Simulation summary

We ran G0W0@ωB97X-D3(BJ)//ωB97X-D3(BJ) on gaseous LaCl2(NMe2) (name: dichloro(dimethylamido)lanthanum) (remark: not checked against measurements) and found that its binding energy of occupied level 19 (counted from the highest, with levels of like energy grouped) is 27.9 eV. When the recoil ejection of HfF from the surface of hydroxylated monoclinic HfO2(001), with 7.6 bridging OH per nm², then modified (OH replaced by F: 5.7 per nm²) (kick along the outward normal to the group HfF as a whole with ligands that it shared with its neighbours, which has 4 Hf-O, 1 Hf-F and 1 F-Hf bonds to the surface and whose Hf lies 1.16 Å below the highest atom, 1.06 nm² cell at 0 K) is calculated with PBEsol on r²SCAN geometries (remark: not checked against measurements), the frozen-atom removal energy (to take neutral HfF far away with every atom frozen) is 20.68 eV. When Hf on Si's site next to interstitial O in β-Si3N4 (P63/m) (in its lowest form at each charge) is calculated with HSE06 hybrid DFT (remark: not checked against measurements), the change in formation energy at a hydrostatic volume change of -1.5% (charge -2, Fermi level at the valence band top) is 349 meV, the change in formation energy at a hydrostatic volume change of +1.5% (charge -2, Fermi level at the valence band top) is -360 meV, the change in formation energy at +2% biaxial strain in the (001) plane (charge -2, Fermi level at the valence band top) is -782 meV, the change in formation energy at -1% strain under uniaxial stress along [100] in the most favourable orientation (charge -2, Fermi level at the valence band top) is -27 meV and the change in formation energy at +1% strain under uniaxial stress along [100] in the most favourable orientation (charge -2, Fermi level at the valence band top) is -224 meV. We ran RPBE//rev-vdW-DF2 on the elementary step SiH3N(CH3)2* → N(CH3)2* + SiH3* over the Si termination of CoSi2(111) covered by an additional 16.1 Si atoms per nm² (1.12 nm² cell) (remark: the reactant is unbound in this method, so this means little) and found that its activation barrier from the adsorbed reactant is 0.36 eV. When the etch reaction CdF2(s) + Hacac(g) → CdF(acac)(g) + HF(g) of bulk solid phase of CdF2 (Fm-3m) is calculated with r²SCAN+rVV10, the overall reaction energy per atom removed is 2.94 eV. When Ni(CH2CHCH2)2(ads) → Ni(CH2CHCH2)(CH2CHCH)(ads) + H(ads) on Ni-terminated δ-Ni2Si(100) (axes b < a < c), I-precovered at 4.8 nm⁻² (1.05 nm² cell) is calculated with harmonic transition-state theory on r²SCAN+rVV10//rev-vdW-DF2 (remark: the same calculation in rev-vdW-DF2 missed its lab check on clean surfaces' barriers; may be too fast, as any rise to the separated fragments isn't counted), the log10 of the reaction probability per collision from the gas (300 °C, if the layer doesn't block it) is -1.6. We ran r²SCAN with semicore states on an O atom (bonded to 1 Ga and 2 Zn at 1.81 to 1.94 Å) in a-InGaZnO (In:Ga:Zn = 1:3:6) (defect-free, quenched sample 5) (remark: such values missed their lab check; a learned potential made the glass) and found that its quadrupole coupling C_Q of ¹⁷O is 5.42 MHz. When zinc blende AlN with Sr on 8.33% of the cation sites and Hf on 8.33% of the cation sites (stress-free, one quasi-random Al40Sr4Hf4N48 cell) is calculated with r2SCAN meta-GGA (remark: not checked against measurements), the lattice constant a is 4.507 Å. When Ti diffusion along the Σ7 (0001) twist grain boundary in hcp Ru is calculated with RPBE (remark: the same calculation in r2SCAN missed its lab check), the migration barrier of the pair of substitutional Ti and a vacancy on Ru sites (along [3-1-20]) is 1.89 eV and the migration barrier of the pair of substitutional Ti and a vacancy on Ru sites (along [-15-40]) is 1.89 eV. When rock salt ZnO with Hf on 2.08% of the cation sites and compensating vacancies on 2.08% of the cation sites (stress-free, one quasi-random Zn46HfO48 cell) is calculated with DFT-LDA (remark: the same calculation in r2SCAN+rVV10 missed its lab check), the energy relative to the wurtzite phase is 171.6 meV per formula unit. We ran r²SCAN+rVV10 on a surface O atom (bonded to H and Ga, and to Sn of the adsorbate; donating an H bond to O; 0.4 Å below the adsorbate-free surface's top heavy atom; one of 2 alike) beside the adsorbed product of the step O-H* + O-Sn(NMe2)3* → (O)2Sn(NMe2)2* + HNMe2 (earlier: Sn(NMe2)4 binds at O-H and loses NMe2 as HNMe2) on (010)-oriented β-Ga2O3 with a hydroxylated surface (terminal OH: 5.8 × 10¹⁴ cm⁻², bridging OH: 5.8 × 10¹⁴ cm⁻²) (coverage 0.73 per nm²) (remark: the product may have lower forms) and found that its bond length O-H is 0.97 Å, its bond length O-Ga is 1.94 Å, its bond length O-Sn (to the adsorbate) is 2.09 Å and its hydrogen-bond length from H to its acceptor (donated to O) is 1.93 Å. We ran DD-r²SCAN on interstitial Ag in α-Al2O3 (R-3c) (net spin 0 μB at charge +1 and 1 μB at charge 0) (remark: the same atoms are lower as another defect; one charge is never the lowest (negative U); such values missed their lab check) and found that its vertical photoionization energy (electron release from charge 0) is 3.84 eV and its vertical emission energy if radiative (hole capture at charge 0) is 6.31 eV.